DFT results

compound	space group	method	Ba3Lu4O9–Sr3Lu4O9 mixing energy (R32 endmembers as reference) [meV/atom]
Lu4SrBa2O9	R32	DFT (PBEsol)	12.28